DFT results

With GGA-PBEsol, we obtain for a 2D slab of Bi6 S1 Se2 Te6 an ionization potential (IP) of 5.43 eV.